Calculated properties

Calculations on the formation of cyclo[C(CHCH$_{3}$)CHCHCHCH]* and OH* from adsorbed ethylcyclopentadienyl and O* on Mo(110) with harmonic transition-state theory on optB88-vdW//rev-vdW-DF2 (remark: the same calculation in rev-vdW-DF2 missed its lab check on barriers) yield a common logarithm of the rate constant of the forward reaction in s⁻¹ per site, at 200 °C and unit coverages of 1.5, a common logarithm of the rate constant of the forward reaction in s⁻¹ per site, at 300 °C and unit coverages of 3.5, a common logarithm of the rate constant of the forward reaction in s⁻¹ per site, at 400 °C and unit coverages of 4.9 and a common logarithm of the rate constant of the back reaction in s⁻¹ per site, at 300 °C and unit coverages of 8.2.

Calculations on the reaction SiH4* + Cl* → SiH3* + HCl* on Si-terminated MnP-type RhSi(011) (axes b < a < c) with harmonic transition-state theory on RPBE//rev-vdW-DF2 yield a common logarithm of the rate constant of the forward reaction in s⁻¹ per site, at 200 °C and unit coverages of -0.9, a common logarithm of the rate constant of the forward reaction in s⁻¹ per site, at 300 °C and unit coverages of 1.6, a common logarithm of the rate constant of the forward reaction in s⁻¹ per site, at 400 °C and unit coverages of 3.4 and a common logarithm of the rate constant of the back reaction in s⁻¹ per site, at 300 °C and unit coverages of 4.3.